First-principles data

| Crystal | Symmetry | Case | Functional | Remark | Substitution energy [eV] |
|---|---|---|---|---|---|
| cubic SrF₂ | Fm3̄m, cubic | O_F, 1 in 16 | DFT-LDA | - | 4.65 |
| orthorhombic RbYOS | Pmm2, orthorhombic | Se_S, 1 in 8 | DFT (PBEsol) | - | 0.36 |
| rhombohedral KNbO₃ | - | Ti_Nb, 1 in 7 | WC | doubtful: it includes the strain energy of another functional's geometry | 1.18 |
| Zr4AlPb | P-6m2 | Sc substituting for Zr (next to 2 Al, 3 Pb and 6 Zr), 1 in 24 | MACE-MPA-0 (machine-learned potential) | - | -0.13 |
| orthorhombic WGeSi | Amm2, orthorhombic | Ga_Ge (next to 5 Ge and 5 W), 1 in 8 | r2SCAN meta-GGA | - | -0.37 |
| hexagonal Ti₃Si₃N₈ | P6̄, hexagonal | Sb_Ti, 1 in 6 | DFT (PBE) | doubtful: it includes the strain energy of another functional's geometry | 5.99 |
| tetragonal Pb₂SSe | P4mm, tetragonal | Sn_Pb (next to 2 S and 4 Se), 1 in 16 | MACE-MPA-0 (machine-learned potential) | - | 0.24 |
| B2 TiRu | Pm-3m | Sc substituting for Ti, 1 in 16 | DFT (PBE) | doubtful | 0.33 |